Computed values

triclinic C12H8N2Te4 in P-1, triclinic, (001)-plane biaxial strain: +2%, cell clamped out of plane; HSE06+D3(BJ); density of states within about 0.4 eV of the Fermi level 0.073 states/eV per atom; energy relative to the unstrained cell 1.546 meV/atom; mean in-plane stress, positive in tension 0.842 GPa
orthorhombic IrLu5LaSe2 in Amm2, orthorhombic; BEEF-vdW; density of states within about 0.2 eV of the Fermi level 0.713 states/eV per atom
rhombohedral Mo2Hf2C3 in R-3m, rhombohedral; PET-OMat-S (machine-learned potential); formation energy -0.28 eV/atom
cubic Pd3W in Pm-3n, cubic, same cell size and shape as WNi3; HSE06 hybrid DFT; calculated band gap 0.00 eV
NaCuIn2Se4 in I-42m; r2SCAN meta-GGA; hole mass (harmonic mean over directions) 0.329 m_e
hexagonal Lu in P6_3/mmc, hexagonal, uniaxially strained by -0.75% along [11-20]; vdW-DF2; lowest optical phonon at the zone centre (negative if imaginary) 66.53 cm⁻¹
orthorhombic ZnCdHgSe3 in Imm2, orthorhombic; PET-OMAD-S (machine-learned potential); shear modulus (Hill average) 18.25 GPa; Young's modulus (Hill average) 49.23 GPa; Poisson's ratio (Hill average) 0.349; longitudinal speed of sound in a polycrystal 3.484 km/s; transverse speed of sound in a polycrystal 1.679 km/s; elastic Debye temperature 188.9 K
hexagonal TaCsBr3 in P6_3/mmc, hexagonal; r2SCAN+rVV10 (remark: doubtful: it includes the strain energy of another functional's geometry); formation energy -1.29 eV/atom
tetragonal Ga2LaSb in P4/mmm, tetragonal; DFT (PBEsol) (remark: doubtful); mean Fermi velocity 6.164 10⁵ m/s
tetragonal PtNiFe2 in P4/mmm, tetragonal; DFT-LDA; density of states within about 0.2 eV of the Fermi level 0.769 states/eV per atom; mean Fermi velocity 3.906 10⁵ m/s; spin polarisation near the Fermi level -9.48 %; largest spin moment on one atom 2.594 μB
tetragonal Ni2MgSi3 in I4/mmm, tetragonal; PET-OMat-S (machine-learned potential) (remark: without LO-TO splitting); highest zone-center phonon frequency 446 cm-1
orthorhombic Hg3SnSe2Te2 in Cmm2, orthorhombic; r2SCAN meta-GGA; density 7.287 g/cm³; mean distance to the nearest neighbour 2.743 Å; lattice constant a 8.938 Å; lattice constant b 10.34 Å; lattice constant c 5.593 Å; mean distance from the Sn site to its 4 nearest neighbours 2.948 Å